Computed values

Formula; System; Functional; Remark; Result
clean TiN(100) slab; "C atom (in C3H9Si; bonded to 3 H and Si, and to Ti of the surface) of reacted SiMe3Cl (split into C3H9Si (on N and Ti) and Cl (on Ti)), adsorbed at a surface density of 0.86 × 10¹⁴ per cm²"; r2SCAN ΔSCF on r2SCAN+rVV10 geometries; "its lab check passed, but had no case like this; other products may be lower"; core-level C 1s binding energy (from the Fermi level, calibrated to one measured line) 285.13 eV
Cl-terminated Si(100)-(2×1) (one Cl per dimer atom); "C atom (in C3H6O; bonded to 3 H and C; one of 2 alike) of reacted acetone (inserted into a surface Si-Si bond), adsorbed at a surface density of 0.85 × 10¹⁴ per cm²"; r2SCAN ΔSCF on r2SCAN+rVV10 geometries; other products may be lower; core-level C 1s binding energy (from the vacuum level of the adsorbate-free surface, calibrated to one measured line) 289.75 eV
adsorbate-free W (110) facet; C atom (bonded to 3 H and Si, and to W of the surface) of intact adsorbed SiMe3(NHSiMe3), adsorbed at a surface density of 0.88 × 10¹⁴ per cm²; r2SCAN ΔSCF on r2SCAN+rVV10 geometries; "its lab check passed, but had no case like this; at best metastable, as a reacted form is lower"; core-level C 1s binding energy (from the Fermi level, calibrated to one measured line) 283.92 eV
hydroxylated α-Al2O3(0001) termination with 15.3 μ-OH/nm²; C atom (bonded to 2 F, and to O of the surface) of intact adsorbed CF2, adsorbed at a surface density of 0.73 × 10¹⁴ per cm²; r2SCAN ΔSCF on r2SCAN+rVV10 geometries; its lab check passed, but had no case like this; core-level C 1s binding energy (from the vacuum level of the adsorbate-free surface, calibrated to one measured line) 293.10 eV
dried amorphous SiO2 surface with strained, exposed Si and a free OH density of 1.4 nm⁻²; "C atom (bonded to 3 H and Al; C-Al 1.94 Å) of intact adsorbed AlMe2(OiPr), adsorbed at a surface density of 0.69 × 10¹⁴ per cm²"; HSE06 ΔSCF on r2SCAN+rVV10 geometries; "its lab check passed, but had no case like this; one small patch, and a learned potential made the glass; the surface is metastable, as it has a lower form; at best metastable, as a reacted form is lower"; core-level C 1s binding energy (from the vacuum level of the adsorbate-free surface, calibrated to one measured line) 288.83 eV
gaseous trimethyl(pyrrolidino)silane (SiMe3(NC4H8)); "C atom (bonded to 2 H, N and C; one of 2 alike), molecule in isolation"; HSE06 ΔSCF on r2SCAN+rVV10 geometries; -; "core-level C 1s binding energy (from the vacuum level, calibrated to one measured line) 291.04 eV; core-level C 1s binding-energy shift (relative to C bonded to 4 H in gaseous CH4) 0.20 eV"
adsorbate-free Al (111) facet; "C atom (in C5MoO5; bonded to O and Mo; one of 5 alike) of the adsorbed product of the step Mo(CO)6 → Mo(CO)5* + CO*, adsorbed at a surface density of 0.91 × 10¹⁴ per cm²"; RPBE ΔSCF on r2SCAN+rVV10 geometries; "its lab check passed, but had no case like this; the product may have lower forms"; core-level C 1s binding energy (from the Fermi level, calibrated to one measured line) 286.07 eV
amorphous InGaZnO4 bearing 6.9 OH groups per square nanometer; "C atom (bonded to 3 H and N; one of 8 alike) of intact adsorbed Zr(NMe2)4, adsorbed at a surface density of 0.86 × 10¹⁴ per cm²"; HSE06 ΔSCF on r2SCAN+rVV10 geometries; "its lab check passed, but had no case like this; one small patch, and a learned potential made the glass; the surface is metastable, as it has a lower form; at best metastable, as a reacted form is lower"; core-level C 1s binding energy (from the vacuum level of the adsorbate-free surface, calibrated to one measured line) 290.60 eV
adsorbate-free Ru (0001) facet; "C atom (in C2H6Al; bonded to 3 H and Al, and to Ru of the surface) of the adsorbed product of the step AlMe3 → AlMe2* + Me*, adsorbed at a surface density of 0.99 × 10¹⁴ per cm²"; r2SCAN ΔSCF on r2SCAN+rVV10 geometries; "its lab check passed, but had no case like this; the product may have lower forms"; core-level C 1s binding energy (from the Fermi level, calibrated to one measured line) 283.57 eV
surface-hydroxylated m-HfO2(-111) (2.3 OH_t and 2.3 OH_br per nm²); "C atom (in C8H13HfO; bonded to 3 H and C) of the adsorbed product of the step O-H* + Hf(MeCp)2Me(OMe) → O-Hf(MeCp)Me(OMe)* + MeCpH, adsorbed at a surface density of 0.76 × 10¹⁴ per cm²"; PBEsol ΔSCF on r2SCAN+rVV10 geometries; "its lab check passed, but had no case like this; the product may have lower forms"; core-level C 1s binding energy (from the vacuum level of the adsorbate-free surface, calibrated to one measured line) 290.10 eV
half-monolayer (2×1) phase of O in triply coordinated sites on Mo(110); "C atom (bonded to H and 2 C; one of 4 alike) of intact adsorbed benzotriazole, adsorbed at a surface density of 0.89 × 10¹⁴ per cm²"; PBEsol ΔSCF on r2SCAN+rVV10 geometries; its lab check passed, but had no case like this; core-level C 1s binding energy (from the Fermi level, calibrated to one measured line) 284.31 eV
adsorbate-free Cu (111) facet; "C atom (bonded to O and Co, and to Cu of the surface; one of 2 alike) of intact adsorbed CoCp(CO)2, adsorbed at a surface density of 1.14 × 10¹⁴ per cm²"; PBEsol ΔSCF on r2SCAN+rVV10 geometries; its lab check passed, but had no case like this; core-level C 1s binding energy (from the Fermi level, calibrated to one measured line) 286.06 eV